Computed values

4H-silicon carbide (space group P6₃mc, no. 186), interstitial Mn (Mnᵢ), 4H polytype, +1 charge state, defect concentration 1×10²⁰ cm⁻³, free-carrier scattering neglected, directionally averaged | r2SCAN + T-matrix and Boltzmann transport (remark: this method missed its lab check on dopants that give free carriers; the defect's scattering is probably a little low) | κ_L (300 K, massless defect, IFC perturbation only): 323 W/m·K
α-alumina (space group R3̄c, no. 167), Co atom occupying an Al lattice site (Co_{Al}), defect charge q = 0, n_def = 1 × 10^20 cm^-3, orientation-averaged | PBEsol (partly with r2SCAN force constants) + T-matrix and Boltzmann transport (remark: the same calculation in r2SCAN missed its lab check) | κ_lat at 300 K with the defects modeled as pure mass disorder: 33.3 W/m·K | phonon thermal conductivity at 300 K with defect-induced force-constant changes but no mass difference: 35.3 W/m·K